Simulation summary

Compound & System & Method & Remark & ²⁹Si isotropic hyperfine coupling constant [MHz] & b(²⁹Si) (A∥ = a + 2b) [MHz] \\
\hline
diamond cubic silicon & In-Si pair (In$_{\mathrm{Si}}$–Si$_{\mathrm{i}}$), charge 0, spin 1/2, about Cs symmetry, nucleus: Si with 5 Si at 2.33 to 2.56 Å, 2.56 Å from the atom with the most spin, mean of 2 alike & DD-PBE0 on HSE06 geometries & probably depends on the cell's size; the isotropic part lacks core polarization & -29.5 & -1.19 \\
4H-silicon carbide & As-vacancy pair (AsSi–VC), 4H polytype, charge 0, spin 1/2, on the hexagonal site of Si and the quasi-cubic site of C, about Cs symmetry, nucleus: Si with 4 C at 1.88 to 1.90 Å, 3.06 Å from the atom with the most spin, mean of 2 alike & DD-PBE0 on HSE06 geometries & the isotropic part lacks core polarization & -28.1 & -2.85 \\